Crystal; Symmetry; System; Method; Remark; Result
MoO2F2 adsorbate on Mo(321); -; -; detailed balance with unit sticking on optB88-vdW//rev-vdW-DF2; "the same calculation in rev-vdW-DF2 missed its lab check on binding energies; some starts fell apart, so it may be short-lived"; "log10(k_d/s⁻¹) for desorption at 200 °C -36.0; log10(k_d/s⁻¹) for desorption at 300 °C -26.5; log10(k_d/s⁻¹) for desorption at 400 °C -19.9"
clean CoSi2(111) with the surface stacking sequence Si/Co/Si; -; "surface Co atom (bonded to 7 Si, and to C of the adsorbate; 0.5 Å below the adsorbate-free surface's top heavy atom) beside intact adsorbed acetylacetone (enol), surface concentration Γ = 0.91 nm⁻²"; RPBE ΔSCF on r2SCAN+rVV10 geometries; its lab check passed, but had no case like this; Co 2p3/2 chemical shift referenced to the substrate's own Co 2p3/2 line -0.01 eV
previously adsorbate-free (110) face of rutile-structure TiO2 in which 2 fluorine atoms take the place of each of 2.6 oxygen atoms per nm²; -; cell area 1.15 nm²; HSE06//r2SCAN+rVV10; sensitive to the slab's thickness; "E_VBM − E_vac for the upper half of the slab -9.37 eV; conduction band minimum of the slab's upper half relative to vacuum -5.59 eV"
oxidative addition reaction Ni(CO)3 + H2O → NiH(OH)(CO)3 in the gas phase; -; -; PW6B95-D3(BJ)//ωB97X-D3(BJ); the same calculation in ωB97M-V missed its lab check on transition metals' reaction enthalpies; ΔH_r(T = 298 K) 141.4 kJ/mol
am-InGaZnO4 with a surface OH concentration of 6.9 per nm²; -; Cl atom (bonded to Ga of the surface) of reacted SiHCl3 (split into Cl2HSi (on O) and Cl (on Ga)), surface concentration Γ = 0.86 nm⁻²; r2SCAN ΔSCF on r2SCAN+rVV10 geometries; "its lab check passed, but had no case like this; one small patch, and a learned potential made the glass; the surface is metastable, as it has a lower form; other products may be lower"; Cl 2p3/2 core-electron binding energy (CEBE) from the adsorbate-free substrate's vacuum level on a scale anchored to one measured line 203.52 eV
Ti_6 cluster on 1L-MoS2; -; unreacted adsorbed state; HSE06+D3(BJ)//r2SCAN+rVV10; "the same calculation in r2SCAN+rVV10 missed its lab check; rests on an intact structure that is metastable against reacting with the surface; the program warned about an electronic state"; energy of the heaped or upright form less the flat-lying form 0.06 eV
free-standing (0001) film of 4 cation layers cut from layered hexagonal (P63/mmc) GaN; -; indexing cell: 3.3 × 3.3 × 4.7 Å, adsorbates: none; r2SCAN+rVV10; not checked against measurements; "surface stress along the 3.31 Å cell edge (tensile positive) 2.14 N/m; surface stress component perpendicular to the 3.31 Å axis (positive in tension) 2.13 N/m; unsigned shear surface stress along the cell's 3.31 Å side 0.01 N/m"
SiN(CH3)2 on Si-terminated C54-TiSi2(111); -; -; r2SCAN+rVV10//rev-vdW-DF2; the same calculation in rev-vdW-DF2 missed its lab check; reaction energy of formation from gaseous CH4, NH3, SiH4 and H2 1.50 eV
Ga-Zn-O in the amorphous phase (Ga:Zn at. ratio 1:5); -; "O atom (bonded to 4 Zn; 3.88 Å from the defect) at interstitial H (charge -1; as a hydroxyl; nearest metals Zn at 2.4 Å, Zn at 2.4 Å, Zn at 2.4 Å, Ga at 2.9 Å and Zn at 2.9 Å)"; HSE06 on r2SCAN geometries; "such values missed their lab check; a learned potential made the glass; metals trap two of the electrons, and in HSE06 such forms are almost never as stable as charge +1"; ¹⁷O quadrupolar coupling constant C_Q 1.68 MHz
surface reaction CH3C(CH2)CH3_ads → CH3C(CH)CH3_ads + H_ads on single-crystal Ru(0001); -; -; harmonic transition-state theory on optB88-vdW//rev-vdW-DF2; the same calculation in rev-vdW-DF2 missed its lab check on barriers; "log10 of the rate constant of the forward reaction in s⁻¹ at 200 °C 11.0; log10 of the rate constant of the forward reaction in s⁻¹ at 300 °C 11.4; log10 of the rate constant of the forward reaction in s⁻¹ at 400 °C 11.7; log10 of the reverse rate constant in s⁻¹ at 300 °C, per site at unit coverages 7.8; log10 of the reactive sticking probability at 300 °C 0.0"
gaseous W(CO)4(N2)⁻; -; doublet, anion of: tetracarbonyl(dinitrogen)tungsten; ωB97X-D3(BJ); -; "highest CO ligand spin population (Hirshfeld) 0.20; Hirshfeld spin population on the dinitrogen ligand 0.19"
gas-phase dissociation GaMe2(OEt) → GaMe(OEt) + CH3; -; -; PBE0-D3(BJ)//ωB97X-D3(BJ); not checked against measurements; BDE at 0 K 3.08 eV
Si32P4O74 supercell representing PSG with Si/P = 8; -; one NH3 molecule, closest guest–host pair H···O at 2.05 Å, in one cell's bottleneck, bounded by a ring of 7 Si, 2 P and 9 O and centred 2.32 Å from the nearest atom of the glass without the guest; r2SCAN+rVV10; "not checked against measurements; the glass is a bond-switching model"; "energy barrier for permeation from the gas phase to the highest saddle point on the most favourable path through the glass 0.08 eV; E_TS − E_min for diffusion (TS: highest point of the easiest path through the glass, min: lowest-energy site) 1.01 eV; ΔE_ZPE for the barrier to permeation 0.11 eV"
bare In0.5Ga0.5As(110) surface; -; "etch step *AsH2 + *AsH → *As + AsH3(g) (AsH3 forming from AsH2 and a neighbouring AsH; once the site has reacted with 3 HF), cell area 1.46 nm²"; r2SCAN+rVV10; "not checked against measurements; a better way to the gas may need less; the alloy is an ordered stand-in"; ΔE_des of the gaseous product 0.84 eV
the (103)[010] symmetric tilt grain boundary in θ-CuAl2; -; -; LAK + Landauer transport; "the same calculation in r2SCAN missed its lab check on pure metals' clean boundaries; may include another fault beside the boundary"; "resistance-area product 0.884 fΩ m²; ⟨R⟩, average electron reflection probability 48.1 %; areal Landauer conductance 0.5439 ×10¹⁵ S/m²"
single Ir adatom at a B-type step on Ir(111) with 50% Mg in the edge row, at every other site; -; -; RPBE; "the same calculation in r2SCAN+rVV10 missed its lab check on barriers; the adatom is metastable, as it's lower once it enters or rearranges the surface; the added element's arrangement is assumed"; "hopping activation energy on the upper side of the step, on the terrace 0.438 eV; edge-diffusion activation barrier at the lower step edge (hop mechanism) 0.737 eV; step-descent barrier by hopping, from the upper step edge 1.055 eV; ES barrier for descent by hopping, E_saddle(step) − E_saddle(terrace) 0.266 eV; descent saddle-point energy for the exchange mechanism, relative to the upper-edge adsorption site 0.438 eV; Ehrlich–Schwoebel barrier for exchange (step-descent saddle energy minus terrace saddle energy) -0.350 eV"
gas-phase dissociation GeCl4(py)⁺ (in loosely held pieces) → GeCl3(py) + Cl⁺; -; py: pyridine; ωB97M-V//ωB97X-D3(BJ); "not checked against measurements; DFT may falsely share the charge between the ion's pieces"; dissociation energy (T = 0 K) 7.38 eV
5-layer stack of BN in Ab Bc Ca Ac Ca stacking; -; stacking written from the bottom layer up, anion sites capitalized; r2SCAN+rVV10; -; lattice const. (fixed to the 1L value) 2.498 Å
gas-phase ion-pair formation e⁻ + Bi(vinyl)2 → Bi(vinyl)⁺ + C2H3⁻ + e⁻; -; -; B2GP-PLYP-D3(BJ)//ωB97X-D3(BJ); not checked against measurements; 0 K thermochemical threshold energy 8.98 eV
hydrogenated amorphous silicon carbonitride (SiCN:H) with 39% H (modelled as Si36N22C28H54); -; one CO molecule, at one cell's bottleneck, centred 1.87 Å from the nearest atom of the undisturbed glass, closest contact C to H 2.17 Å, at the transition state; r2SCAN+rVV10; "the glass is a bond-switching model; for the intact gas, which may also react with the glass; the gas only turns or shifts at the saddle"; "rigid-host harmonic ω_max of the guest 2160 1/cm; rigid-host harmonic frequency ω of guest mode 2 (in descending order of frequency) 250 1/cm; 3rd highest harmonic normal-mode frequency of the gas species with the glass network fixed 150 1/cm; 4th highest harmonic vibrational wavenumber of the guest in the rigid glass 140 1/cm; 5th highest harmonic vibrational wavenumber of the guest in the rigid glass 110 1/cm"
conversion of Al(N(CH3)2)3 and TiBr4 into Al(N(CH3)2)3Br and TiBr3 (all adsorbed) on the aluminum-terminated (110) face of Al3Ti; -; -; harmonic transition-state theory on rev-vdW-DF2; "this method missed its lab check on barriers; the program warned about an electronic state"; "log10 of the forward rate coefficient in s⁻¹ per surface site at 200 °C, for unit coverages of the reactants 1.0; log10 of the forward rate coefficient in s⁻¹ per surface site at 300 °C, for unit coverages of the reactants 3.1; log10 of the forward rate coefficient in s⁻¹ per surface site at 400 °C, for unit coverages of the reactants 4.7; log10 of the reverse rate constant in s⁻¹ at 300 °C, per site at unit coverages 7.9"
a-HfO2 with an areal fluorine density of 6.7×10¹⁴ cm⁻²; -; reaction Hf(C2H5)2* + F* + C2H6(g) → Hf(C2H5)3* + HF(g) at a top Hf atom (originally bonded to 5 F and 1 O), cell area 1.19 nm²; HSE06-D3(BJ)//r2SCAN+rVV10; "not checked against measurements; a state may be metastable; one patch of a glass that a learned potential made; the surface is metastable, as it has a lower form"; energy of reaction for ligand uptake 2.67 eV
loss of H⁺ from [Ru(C2H3N3)(H2O)5]²⁺ to form [Ru(C2H2N3)(H2O)5]⁺ in aqueous solution; -; ligand, in any protonation state: 1,2,4-triazole; r2SCAN-D4/SMD//B3LYP-D4 with no outer waters and a literature proton hydration energy; "the same calculation in ωB97M-V/SMD missed its lab check; the method's mean absolute error on like measurements is 4.0 log units"; acid ionization constant (pK_a) at 25 °C 6.7
AlN(0001) surface with hydrogen adatoms; -; "reaction Ga(CH3)3(g) + H* → Ga(CH3)2* + CH4(g) (exchange with a surface group; the molecule's C atom bonds to the surface group's H atom, and the rest of the molecule stays on the surface) at a surface Al atom, θ_H = 0.75 ML, cell area 1.00 nm²"; RPBE//r2SCAN+rVV10; "not checked against measurements; other bonds change too"; "activation energy from the start of the reaction path 2.92 eV; ΔE_TS with reactants at infinite separation as reference 2.12 eV"
amorphous Si3N4 with areal densities of 4.3 × 10¹⁴ NH2/cm² and 4.3 × 10¹⁴ NH/cm²; -; "C atom (bonded to 3 H and N; one of 2 alike) of intact adsorbed HNMe2, surface concentration Γ = 0.86 nm⁻²"; r2SCAN ΔSCF on r2SCAN+rVV10 geometries; "not checked against measurements; one small patch, and a learned potential made the glass; the surface is metastable, as it has a lower form"; "core-level C 1s binding-energy shift (relative to C bonded to 3 H and N in gaseous HNMe2) -1.34 eV; initial-state part of the C 1s shift (relative to C bonded to 3 H and N in gaseous HNMe2) 0.09 eV; final-state (screening) part of the C 1s shift (relative to C bonded to 3 H and N in gaseous HNMe2) -1.43 eV"
Σ3 (112)[1-10] symmetric tilt CSL boundary in CsCl-type RhAl with Rh substituted by Ta; -; Γ = 1/0.87 atoms/nm²; RPBE; not checked against measurements; segregation energy at the most stable site, relative to a substitutional site in bulk RhAl (negative = favorable segregation) -1.13 eV
the reaction Mo(H2O)N* → MoN* + H2O* on Mo/N-terminated β-Mo2N(001); -; -; harmonic transition-state theory on r2SCAN+rVV10//rev-vdW-DF2; the same calculation in rev-vdW-DF2 missed its lab check on barriers; "log10 of the rate constant of the forward reaction in s⁻¹ at 200 °C 5.8; log10 of the rate constant of the forward reaction in s⁻¹ at 300 °C 7.0; log10 of the rate constant of the forward reaction in s⁻¹ at 400 °C 7.8; log10 of the reverse rate constant in s⁻¹ at 300 °C, per site at unit coverages 10.4"
In-Zn-O in the amorphous phase (In:Zn at. ratio 1:1); -; "In atom (bonded to 5 O; 2.14 Å from the defect) at an O vacancy (charge +2; the missing O was bonded to 3 In; nearest metals In at 1.9 Å, In at 2.1 Å, In at 2.6 Å, Zn at 2.9 Å and Zn at 3.3 Å)"; LAK on r2SCAN geometries; "such values missed their lab check, which had only other elements; a learned potential made the glass"; ¹¹⁵In NMR quadrupolar coupling parameter C_Q -161 MHz
diamond cubic silicon; -; V_Si-Sb_Si complex, charge -1, atom: Sb with 6 Si at 2.82 to 2.83 Å, part of the defect; r2SCAN ΔSCF; "such values missed their lab check, which had only other elements; the ground state's spin is unsure; one k-point can split like atoms by about 0.3 eV; less sure, as charge may have moved towards the hole"; "Sb 3d core-level shift with respect to Sb_Si in the +1 charge state -0.89 eV; final-state relaxation contribution to the Sb 3d BE shift (reference: Sb on the Si sublattice at charge +1) -0.17 eV"
reaction CF2Br2(g) + e⁻ → CFBr2⁺(g) + F⁻(g) + e⁻; -; -; PBE0-D3(BJ)//ωB97X-D3(BJ); not checked against measurements; 0 K thermochemical threshold energy 9.50 eV
lithium silver germanide LiAg2Ge; Fm-3m; (001)-oriented single crystal, current in the (001) plane at 90° to [110], completely diffuse boundary scattering at the surfaces; r2SCAN + a Boltzmann size-effect model; "not checked against measurements; its bulk resistivity comes from a calculation that missed its lab check; the phonons aren't converged"; "thin-film resistivity at 295 K and 5 nm thickness 25.1 μΩ cm; thin-film resistivity at 295 K and 10 nm thickness 19.4 μΩ cm; thin-film resistivity at 295 K and 20 nm thickness 16.2 μΩ cm"
S segregated to the coincidence interface between Cu(111) and C-terminated 3C-SiC(-1-1-1); -; minimum-energy site, areal solute density 1/0.72 nm⁻², commensurate 13:9 surface cells, θ = 13.9°, ε(SiC) = -1.4%, -1.4%; DFT-r2SCAN; an idealized interface, with no sites tried inside the SiC; "shortest S-C distance from the solute 1.80 Å; net atomic charge of the S solute (Bader) -0.44 e; magnetic moment of the S solute (Hirshfeld) 0.00 Bohr magnetons; Voronoi cell volume of the S solute 11.8 Å^3"